Computed values

compound, space group, method, remark, conduction-band effective mass [m_e]
sodium scandium sulfide NaScS2, P-3m1, OFR2, -, 0.92
ordered Ga0.5Al0.5BP2, Amm2, r²SCAN, doubtful, 0.37
cesium bismuth sulfide CsBiS2, R3m, mTASK, -, 0.31
Rb2ZrClBr5, I4mm, r²SCAN, doubtful, 1.64
calcium thioaluminate (CaAl2S4), Cccm, LDA, -, 0.84
scandium indium yttrium nitride Sc2In2YN5, R3m, HSE06, -, 0.55
zinc hafnium nitride ZnHfN2, I-42d, LDA, -, 0.60
Ga4BSb5, Imm2, LAK, doubtful, 0.07